Crystal	Case	Functional	Remark	Change in adsorption energy from the clean surface (positive if weaker) [eV]
CH$_3$CH$_2$I on acac-precovered Ir(111) (3.1 acac/nm²)	1.61 nm² cell, acac: acetylacetonate	optB88-vdW//rev-vdW-DF2	the same calculation in rev-vdW-DF2 missed its lab check on clean surfaces; the layer has a lower arrangement that the search missed; the search may have missed a lower arrangement of the layer; the clean surface's cell may differ in width; it binds differently on the clean surface	0.63